First-principles data

PET-OMat-S (machine-learned potential) gives intermetallic MnFePt₂Ni₂ in P2 (remark: doubtful) a bulk elastic modulus of 87 GPa.
r2SCAN gives Ca2Cr2N3 in C2/m a density of states within about 0.2 eV of the Fermi energy of 0.521 states/eV per atom.
WC predicts that CaLaPt2Ni6B2 in P6/mmm has an average volume per atom of 13 Å³/atom.
LAK predicts that bismuth niobate (BiNbO₄) in C2/c has a heat of formation of -2.4 eV atom⁻¹.